Calculations on thermal ALD of Co on Co(0001) from Co(N,N′-dimethylacetamidinate)2, then HCOOH (doses: 10 Pa for 2 s then 100 Pa for 10 s, with 5 s purges, Me-amd: N,N'-dimethylacetamidinate) with a mean-field microkinetic model on optB88-vdW//rev-vdW-DF2 (worse than guessing on published processes) (remark: this model missed its lab check; the model has no sink for the precursor's carbon, so any that stays limits growth; saturation is unsure, as dense layers rebuild the surface; self-limited growth) yield a net GPC (Co, 400 °C) of 3.7 atoms/nm².
Calculations on Co(CH2CHCH2)(CO)3/Si2Cl6/H2 thermal ALD of CoSi2 (dosed in that order) on Co/Si-terminated CoSi2(110) (doses: 10 Pa for 2 s then 100 Pa for 10 s then 100 Pa for 10 s, with 5 s purges) with a mean-field microkinetic model on optB88-vdW//rev-vdW-DF2 (worse than guessing on published processes) (remark: this model missed its lab check; the model has no sink for the precursor's carbon, so any that stays limits growth; no growth of CoSi2; that may be false, as this functional puts deposition too far uphill; not yet steady) yield a net GPC (Co, 100 °C) of 0.027 atoms/nm² and a net GPC (Si, 100 °C) of 0.021 atoms/nm².
Calculations on the thermal ALD cycle CoH(PF3)4 → purge → SiH2Cl2 → purge for CoSi on the Co/Si-terminated (100) surface of CoSi (doses: 10 Pa for 2 s then 100 Pa for 10 s, with 5 s purges) with a mean-field microkinetic model on r2SCAN+rVV10//rev-vdW-DF2 (worse than guessing on published processes) (remark: this model missed its lab check; growth from the precursor alone may be false; some by-products' volatility is assumed; the slab's lower magnetic state isn't used; no growth of CoSi, with solid SiP favoured; that may be false, as this functional puts deposition too far uphill) yield a net GPC (Co, 400 °C) of 0.00 atoms/nm² and a net GPC (Si, 400 °C) of 0.00 atoms/nm².